Calculated properties

RPBE predicts that O diffusion within the Σ5 symmetric tilt grain boundary with (310) boundary plane and [001] tilt axis in fcc Au (remark: the same calculation in r2SCAN missed its lab check) has an Em of interstitial O along [001] of 0.30 eV and an Em of interstitial O along [13̄0] of 0.50 eV. GGA-PBEsol gives O diffusion within the Σ5 symmetric tilt grain boundary with (310) boundary plane and [001] tilt axis in fcc Ag (remark: the same calculation in r2SCAN missed its lab check) an Em of interstitial O along [001] of 0.36 eV and an Em of interstitial O along [13̄0] of 0.72 eV. RPBE predicts that O diffusion along the coincidence interface of Ru(0001) with Ta-terminated WC-type TaN(0001) (matched at 16:13 surface cells, rotated by 13.9°, TaN strained by 2.2% and 2.2%) (remark: the same calculation in r2SCAN missed its lab check; an idealized interface) has an Em of interstitial O along [21̄1̄0] of 1.95 eV and an Em of interstitial O along [011̄0] of 1.95 eV. r²SCAN predicts that O diffusion along the coincidence interface of Cu(111) with C-terminated 3C-SiC(-1-1-1) (matched at 13:9 surface cells, rotated by 13.9°, SiC strained by -1.4% and -1.4%) (remark: this method missed its lab check; an idealized interface) has an Em of interstitial O along [1̄01] of 1.20 eV and an Em of interstitial O along [12̄1] of 1.20 eV. RPBE predicts that O transport along the coincidence interface of Ru(0001) with TiN(111), Ti-terminated (matched at 16:13 surface cells, rotated by 13.9°, TiN strained by 0.3% and 0.3%) (remark: the same calculation in r2SCAN missed its lab check; an idealized interface) has an Em of interstitial O along [21̄1̄0] of 1.50 eV and an Em of interstitial O along [011̄0] of 1.50 eV.